optB88-vdW run on YCoSb₂ (P4/nmm) finished: net magnetic moment = 0.2 μB/atom
DFT-HSE06 run on Na₂CaMgBr₆ (R3) finished: density = 3.326 g/cm³, mean distance to the nearest neighbour = 2.764 Å, lattice constant a = 7.258 Å, lattice constant c = 19.36 Å, mean distance from Na to its 6 nearest neighbours = 2.993 Å
DFT-r2SCAN run on TaPd₆Te (P4/mmm) finished: lattice constant a = 3.969 Å, lattice constant c = 8.206 Å
DFT-r2SCAN run on (1 1 0) Ti₂TaNi surface (P4/mmm), thickness t = 4.2 Å finished: surface energy = 2.1 J/m2
HISS run on (1 0 0) Y₂RhSn surface (P2₁/m), thickness t = 11.6 Å finished: computed band gap = 0.0 eV
DFT-r2SCAN run on ScAl₅N₆ (P3m1), neutral N self-interstitial (Nᵢ), 48 atoms/cell finished: net spin moment of the cell = 1 μB, largest spin moment on one atom = 0.288 μB
rev-vdW-DF2 run on Nb2MoSe2Te4 (P3m1), S substituting for Se (site 1 of 2), 1 in 8 (remark: doubtful: the cells may differ in a second way, such as a distortion that only some of them made, so their differences needn't come from the stated change) finished: density of states within about 0.4 eV of the Fermi level = 0.642 states/eV per atom
DFT-HSE06 run on SnGe (Cm), Bi substituting for Ge (next to 2 Ge and 2 Sn), 1 in 18 finished: substitution energy = 0.6 eV
DFT-HSE06 run on Cs2SiF2Br2Cl2 (Fmmm) finished: lattice constant a = 10.29 Å, lattice constant b = 10.21 Å, lattice constant c = 10.79 Å, density = 3.295 g/cm³, mean distance to the nearest neighbour = 2.401 Å, mean distance from Cs to its 12 nearest neighbours = 3.736 Å
DFT-HSE06 run on Sr3Mg4Y (P4/mmm) finished: density of states within about 0.4 eV of the Fermi level = 0.696 states/eV per atom
DFT-r2SCAN run on WMoCr (P3m1) finished: density of states within about 0.2 eV of the Fermi level = 0.517 states/eV per atom
optB86b-vdW run on Y2Sc4AlN7 (R-3m), neutral Y vacancy, 42-atom cell (remark: doubtful) finished: net spin moment of the cell = 0.192 μB, largest spin moment on one atom = 0.025 μB
PBEsol+DMFT run on MnFe2F8 (I-42m), (101) surface, 8.7 Å film (remark: not the ground state) finished: largest lasting moment of a d shell in the paramagnet = 4.905 μB, largest instantaneous moment of a d shell = 4.915 μB
BLYP run on NbMo2 (I4/mmm), (110) surface, 9.0 Å film (remark: doubtful) finished: density of states within about 0.2 eV of the Fermi level = 0.846 states/eV per atom
r2SCAN+D3(BJ)-ATM run on Rh₅Sn (Cmmm) finished: density of states within about 0.4 eV of the Fermi level = 1.104 states/eV per atom
DFT-HSE06 run on ordered K₀.₂₅Rb₀.₇₅LiTe (I4mm) finished: density = 3.619 g/cm³, mean distance to the nearest neighbour = 3.116 Å, lattice constant a = 6.953 Å, lattice constant c = 15.82 Å, mean distance from Rb to its 14 nearest neighbours = 3.895 Å, mean distance from K to its 14 nearest neighbours = 3.868 Å
DFT-r2SCAN run on La₃Mn₂N₅ (Immm) (remark: not the ground state) finished: net magnetic moment = 0.6 μB/atom
DFT-r2SCAN run on ordered Zr₀.₅Ti₁.₅Ru (P4/mmm), Mg substitutional on Ti (Mg(Ti)) (13-fold site), site fraction 1/12 finished: substitution energy = 0.8 eV
PET-MAD-S 1.6 (machine-learned potential) run on LaY₃Lu₂N₆ (C2) finished: shear modulus (Hill average) = 116.0 GPa, Young's modulus (Hill average) = 275.4 GPa, highest zone-centre vibration of the computed cell = 561.6 cm⁻¹, Poisson's ratio (Hill average) = 0.187, longitudinal speed of sound in a polycrystal = 6.191 km/s, transverse speed of sound in a polycrystal = 3.843 km/s
DFT (LDA) run on BaSrS12 (C2) finished: volume = 23 Å³/atom
rMS-RPBEl run on Ca2RhAl3 (R-3m), neutral Al vacancy, 24-atom cell, from the pure elements (remark: doubtful: it includes the strain energy of another functional's geometry) finished: formation energy = 1.6 eV
DFT-r2SCAN run on CuSe₂, (101̄0)-oriented slab, ca. 10 Å thick, outermost selenium exchanged for sulfur finished: computed band gap = 0.0 eV
r2SCAN+SOC run on Sr₂Mg₄Sn₃Bi (P4̄m2), neutral Mg-on-Sn antisite (Mg(Sn)) (5-fold site), 30 atoms/cell finished: density of states within about 0.4 eV of the Fermi level = 0.276 states/eV per atom
DFT-PBEsol run on SrPbPt₂F₁₂ (R3̄m) finished: formation energy = -2.1 eV/atom